Calculated properties

With r2SCAN+SOC + Boltzmann transport with a constant relaxation time, we obtain for θ-tantalum mononitride (r2SCAN structure) (remark: the same calculation in r2SCAN missed its lab check on Hall coefficients for a constant mean free path; its Fermi surface is small, so slight doping could change this greatly) a low-field Hall coefficient R0 for H ∥ a at T = 295 K of 1840 ×10⁻¹⁰ m³/C, an initial slope dρ_H/dB of the ordinary Hall resistivity at 295 K for B ∥ c (negative if electron-like) of 1490 ×10⁻¹⁰ m³/C and a directionally averaged low-field Hall coefficient R0 at T = 295 K of 1730 ×10⁻¹⁰ m³/C.
Calculations on D019 MoRh3 (P63/mmc) (r2SCAN structure) with PBEsol + Boltzmann transport with a constant mean free path (remark: the same calculation in r2SCAN missed its lab check) yield a low-field Hall coefficient R0 for H ∥ a at T = 295 K of 0.327 ×10⁻¹⁰ m³/C, an initial slope dρ_H/dB of the ordinary Hall resistivity at 295 K for B ∥ c (negative if electron-like) of 2.13 ×10⁻¹⁰ m³/C and a directionally averaged low-field Hall coefficient R0 at T = 295 K of 0.927 ×10⁻¹⁰ m³/C.
With LAK + Boltzmann transport with a constant relaxation time, we obtain for MoPt (Pmma) (r2SCAN structure, axes b < a < c) (remark: the same calculation in r2SCAN missed its lab check on Hall coefficients for a constant mean free path; so anisotropic that a polycrystal's value can lie far from the mean) a low-field Hall coefficient R0 for H ∥ a at T = 295 K of 3.02 ×10⁻¹⁰ m³/C, a low-field Hall coefficient R0 for H ∥ b at T = 295 K of 5.53 ×10⁻¹⁰ m³/C, an initial slope dρ_H/dB of the ordinary Hall resistivity at 295 K for B ∥ c (negative if electron-like) of 1.30 ×10⁻¹⁰ m³/C and a directionally averaged low-field Hall coefficient R0 at T = 295 K of 3.28 ×10⁻¹⁰ m³/C.
With HSE06 + Boltzmann transport with a constant relaxation time, we obtain for PtCu3 (Pm-3m) (r2SCAN structure) (remark: the same calculation in r2SCAN missed its lab check on Hall coefficients for a constant mean free path; the mean Hall coefficient's sign depends on the scattering that is assumed) an ordinary low-field Hall coefficient RH at 295 K (negative for electrons) of -0.218 ×10⁻¹⁰ m³/C.
With r2SCAN + Boltzmann transport with a constant relaxation time, we obtain for ThSi2-type yttrium disilicide (I4_1/amd) (r2SCAN structure) (remark: this method missed its lab check on Hall coefficients for a constant mean free path) a low-field Hall coefficient R0 for H ∥ a at T = 295 K of -0.243 ×10⁻¹⁰ m³/C, an initial slope dρ_H/dB of the ordinary Hall resistivity at 295 K for B ∥ c (negative if electron-like) of -3.55 ×10⁻¹⁰ m³/C and a directionally averaged low-field Hall coefficient R0 at T = 295 K of -1.34 ×10⁻¹⁰ m³/C.
Calculations on Heusler ScCu2Ga (r2SCAN structure) with LAK + Boltzmann transport with a constant relaxation time (remark: the same calculation in r2SCAN missed its lab check on Hall coefficients for a constant mean free path) yield an ordinary low-field Hall coefficient RH at 295 K (negative for electrons) of 0.100 ×10⁻¹⁰ m³/C.
Calculations on tetragonal La2NiGa10 (I4/mmm) (r2SCAN structure) with r2SCAN+SOC + Boltzmann transport with a constant relaxation time (remark: the same calculation in r2SCAN missed its lab check on Hall coefficients for a constant mean free path; a component's sign depends on the scattering that is assumed; so anisotropic that a polycrystal's value can lie far from the mean) yield a low-field Hall coefficient R0 for H ∥ a at T = 295 K of 13.9 ×10⁻¹⁰ m³/C, an initial slope dρ_H/dB of the ordinary Hall resistivity at 295 K for B ∥ c (negative if electron-like) of 5.03 ×10⁻¹⁰ m³/C and a directionally averaged low-field Hall coefficient R0 at T = 295 K of 10.9 ×10⁻¹⁰ m³/C.
With PBEsol + Boltzmann transport with a constant relaxation time, we obtain for orthorhombic CaPtGe2 (Immm) (r2SCAN structure, axes a < b < c) (remark: the same calculation in r2SCAN missed its lab check on Hall coefficients for a constant mean free path; a component's sign depends on the scattering that is assumed; so anisotropic that a polycrystal's value can lie far from the mean) a low-field Hall coefficient R0 for H ∥ a at T = 295 K of -3.78 ×10⁻¹⁰ m³/C, a low-field Hall coefficient R0 for H ∥ b at T = 295 K of 1.97 ×10⁻¹⁰ m³/C, an initial slope dρ_H/dB of the ordinary Hall resistivity at 295 K for B ∥ c (negative if electron-like) of 0.394 ×10⁻¹⁰ m³/C and a directionally averaged low-field Hall coefficient R0 at T = 295 K of -0.473 ×10⁻¹⁰ m³/C.
With PBEsol + Boltzmann transport with a constant mean free path, we obtain for cubic Sc3SnB (Pm-3m) (r2SCAN structure) (remark: the same calculation in r2SCAN missed its lab check; the mean Hall coefficient's sign depends on the scattering that is assumed) an ordinary low-field Hall coefficient RH at 295 K (negative for electrons) of 5.73 ×10⁻¹⁰ m³/C.
With LAK + Boltzmann transport with a constant relaxation time, we obtain for vanadium aluminum carbide MAX phase (P6_3/mmc) (r2SCAN structure) (remark: the same calculation in r2SCAN missed its lab check on Hall coefficients for a constant mean free path; a component's sign depends on the scattering that is assumed; so anisotropic that a polycrystal's value can lie far from the mean) a low-field Hall coefficient R0 for H ∥ a at T = 295 K of -2.53 ×10⁻¹⁰ m³/C, an initial slope dρ_H/dB of the ordinary Hall resistivity at 295 K for B ∥ c (negative if electron-like) of 0.128 ×10⁻¹⁰ m³/C and a directionally averaged low-field Hall coefficient R0 at T = 295 K of -1.65 ×10⁻¹⁰ m³/C.
Calculations on Nb5Pd4As4 (I4/m) (r2SCAN structure) with HSE06 + Boltzmann transport with a constant mean free path (remark: the same calculation in r2SCAN missed its lab check) yield a low-field Hall coefficient R0 for H ∥ a at T = 295 K of 1.84 ×10⁻¹⁰ m³/C, an initial slope dρ_H/dB of the ordinary Hall resistivity at 295 K for B ∥ c (negative if electron-like) of 10.4 ×10⁻¹⁰ m³/C and a directionally averaged low-field Hall coefficient R0 at T = 295 K of 4.68 ×10⁻¹⁰ m³/C.
With RPBE + Boltzmann transport with electron-phonon scattering, we obtain for CaHg2 (P6/mmm) (remark: the same calculation in r2SCAN missed its lab check on Hall coefficients for a constant mean free path) a low-field Hall coefficient R0 for H ∥ a at T = 295 K of 0.779 ×10⁻¹⁰ m³/C, an initial slope dρ_H/dB of the ordinary Hall resistivity at 295 K for B ∥ c (negative if electron-like) of 1.63 ×10⁻¹⁰ m³/C, a directionally averaged low-field Hall coefficient R0 at T = 295 K of 1.06 ×10⁻¹⁰ m³/C and a phonon-limited Hall mobility at 295 K from direction-averaged transport coefficients of 3.2 cm²/Vs.
Calculations on Ni6Si2B (P-62m) (r2SCAN structure) with r2SCAN + Boltzmann transport with a constant mean free path (remark: this method missed its lab check; so anisotropic that a polycrystal's value can lie far from the mean) yield a low-field Hall coefficient R0 for H ∥ a at T = 295 K of 2.16 ×10⁻¹⁰ m³/C, an initial slope dρ_H/dB of the ordinary Hall resistivity at 295 K for B ∥ c (negative if electron-like) of -2.15 ×10⁻¹⁰ m³/C and a directionally averaged low-field Hall coefficient R0 at T = 295 K of 0.724 ×10⁻¹⁰ m³/C.
With r2SCAN + Boltzmann transport with electron-phonon scattering, we obtain for orthorhombic Ta3B4 (Immm) (axes a < b < c) (remark: this method missed its lab check on Hall coefficients for a constant mean free path) a low-field Hall coefficient R0 for H ∥ a at T = 295 K of -2.94 ×10⁻¹⁰ m³/C, a low-field Hall coefficient R0 for H ∥ b at T = 295 K of -0.205 ×10⁻¹⁰ m³/C, an initial slope dρ_H/dB of the ordinary Hall resistivity at 295 K for B ∥ c (negative if electron-like) of -1.13 ×10⁻¹⁰ m³/C, a directionally averaged low-field Hall coefficient R0 at T = 295 K of -1.43 ×10⁻¹⁰ m³/C and a phonon-limited Hall mobility at 295 K from direction-averaged transport coefficients of 15 cm²/Vs.
With r2SCAN+SOC + Boltzmann transport with a constant relaxation time, we obtain for hexagonal elemental mercury (P6/mmm) (r2SCAN structure) (remark: the same calculation in r2SCAN missed its lab check on Hall coefficients for a constant mean free path; the lattice has imaginary phonons at 295 K in one or more functionals) a low-field Hall coefficient R0 for H ∥ a at T = 295 K of -6.37 ×10⁻¹⁰ m³/C, an initial slope dρ_H/dB of the ordinary Hall resistivity at 295 K for B ∥ c (negative if electron-like) of -6.63 ×10⁻¹⁰ m³/C and a directionally averaged low-field Hall coefficient R0 at T = 295 K of -6.46 ×10⁻¹⁰ m³/C.
With LAK + Boltzmann transport with a constant relaxation time, we obtain for orthorhombic Mg2Au (Pnma) (r2SCAN structure, axes b < a < c) (remark: the same calculation in r2SCAN missed its lab check on Hall coefficients for a constant mean free path; a component's sign depends on the scattering that is assumed) a low-field Hall coefficient R0 for H ∥ a at T = 295 K of 0.224 ×10⁻¹⁰ m³/C, a low-field Hall coefficient R0 for H ∥ b at T = 295 K of 0.374 ×10⁻¹⁰ m³/C, an initial slope dρ_H/dB of the ordinary Hall resistivity at 295 K for B ∥ c (negative if electron-like) of 1.08 ×10⁻¹⁰ m³/C and a directionally averaged low-field Hall coefficient R0 at T = 295 K of 0.559 ×10⁻¹⁰ m³/C.